Computed values

Ru3Ni3Co2Ge2Si6 (P1)
functional: HSE06 hybrid DFT
remark: doubtful: it includes the strain energy of another functional's geometry
formation energy referenced to the R3 phases of CoNi3GeSi3 and CoRu3GeSi3: -16.03 meV per atom